First-principles data

compound  case  method  remark  ¹⁷O hyperfine coupling (Axx + Ayy + Azz)/3 [MHz]  anisotropic ¹⁷O hyperfine coupling constant b (A∥ = a + 2b) [MHz]
m-HfO2  Co substituting for Hf, charge 0, spin 5/2, about C1 symmetry, nucleus: O with 1 Co at 2.06 Å and 3 Hf at 2.12 to 2.22 Å, 2.06 Å from the atom with the most spin  r²SCAN on HSE06 geometries  a lower, rearranged state exists; in a test radical the isotropic part was over 25% off the all-electron value  -11.7  -3.00